## baddeleyite-type HfO2, zirconium–fluorine complex (ZrHf–FO), charge -1, on the O site with 3 Hf at 2.04 to 2.14 Å, atom: Zr with 6 O at 2.10 to 2.30 Å and 1 F at 2.26 Å, part of the defect
r2SCAN ΔSCF results
remark: such values missed their lab check, which had only other elements
Zr 3d core-level binding energy shift relative to substitutional Zr on the Hf site in charge state 0: -2.42 eV
initial-state Zr 3d binding-energy shift with respect to the Zr_Hf defect with charge 0: -1.31 eV
final-state contribution to the Zr 3d core-level shift relative to Zr on the Hf site in charge state 0: -1.11 eV